DFT results

When the Langmuir–Hinshelwood step cyclo[C(CHCH2)CHCHCHCH](a) + O(a) → cyclo[C(CHCH)CHCHCHCH](a) + OH(a) over Rh(211) is calculated with harmonic transition-state theory on optB88-vdW//rev-vdW-DF2 (remark: the same calculation in rev-vdW-DF2 missed its lab check on barriers), the log10 k_fwd (s⁻¹ per site, unit coverages) at 200 °C is 0.8, the log10 k_fwd (s⁻¹ per site, unit coverages) at 300 °C is 2.8, the log10 k_fwd (s⁻¹ per site, unit coverages) at 400 °C is 4.3 and the log10(k_rev/s⁻¹) at 300 °C, per site at unit coverages is 4.7.
We ran r²SCAN on AlN (wurtzite), La content 25% of all cation sites, La in alternate (0001) layers only (Al36La12N48 periodic cell, no epitaxial constraint, relaxed lattice) (remark: the same calculation in r2SCAN+rVV10 missed its lab check) and found that its kt^2 is 1.1 %.
When a C atom (in C3H7Cl2Si; bonded to 2 H and 2 C) of reacted Si(nPr)Cl3 (split into C3H7Cl2Si (on O and Zr) and Cl (on Zr)) on hydroxylated monoclinic ZrO2(-111), with 4.5 bridging OH per nm² (coverage 0.75 per nm²) is calculated with r2SCAN ΔSCF on r2SCAN+rVV10 geometries (remark: not checked against measurements; other products may be lower), the core-level C 1s binding-energy shift (relative to C bonded to 2 H and 2 C in gaseous Si(nPr)Cl3) is -1.87 eV, the initial-state part of the C 1s shift (relative to C bonded to 2 H and 2 C in gaseous Si(nPr)Cl3) is -0.83 eV and the final-state (screening) part of the C 1s shift (relative to C bonded to 2 H and 2 C in gaseous Si(nPr)Cl3) is -1.04 eV.
We ran rev-vdW-DF2 on adsorbed CH3 on the (111) surface of iridium (A = 1.03 nm²) (remark: a forced packing, past saturation) and found that its work function for an areal density of 11.6 adsorbates per nm² is 4.57 eV and its average Bader charge per adsorbate at a coverage of 11.6 nm⁻² is -0.15 e.
When the reaction CH* → C* + H* on Ru(10-15) is calculated with optB88-vdW//rev-vdW-DF2 (remark: not checked against measurements), the reaction energy with each species adsorbed separately is 0.03 eV.
We ran r²SCAN on one H atom captured by the Si monovacancy in iridium monosilicide (Pnma, no. 62) (H coordinated by 2 Ir, vacancy formation energy included, H referenced to H2 gas and removed Si to elemental Si) (remark: not checked against measurements) and found that its E_sol (no ZPE) is 2.95 eV and its solution energy E_sol including zero-point energy is 3.01 eV.
We ran PBEsol ΔSCF on r2SCAN+rVV10 geometries on a surface Mo atom (bonded to O and 9 Mo, and to N of the adsorbate; 1.1 Å below the adsorbate-free surface's top heavy atom) beside adsorbed atomic N on O(2×1)/Mo(110) with threefold-hollow adsorption at θ_O = 0.5 (surface concentration Γ = 0.89 nm⁻²) and found that its BE(Mo 3d5/2) relative to the Fermi edge with single-line experimental calibration is 227.97 eV and its Mo 3d5/2 core-level shift with respect to the substrate line is 0.07 eV.
We ran RPBE on rescaled rev-vdW-DF2 geometries on atomic O on the Si-terminated tetragonal MoSi2(112) surface (O at its most stable site, 1.2 atoms/nm²) (remark: the same calculation in rev-vdW-DF2 missed its lab check on pure metals) and found that its ΔE_ads for H2O(g) + * → O* + H2(g) (negative if exothermic) is -0.58 eV.